| Crystal | Case | Theory | Remark | [E(slab + n HF) − E(bare slab) − n E(HF)]/n [eV] |
|---|---|---|---|---|
| t-HfO2 (001) slab in vacuum (P42/nmc, 6 cation layers) | reference cell for hkl: 3.6 × 3.6 × 5.2 Å, adsorbate loading per face: 2 HF per 25 Å² | LDA on r²SCAN+rVV10 geometries | not checked against measurements; the bare film is only metastable; it may have no barrier to the lower form; only metastable | -2.087 |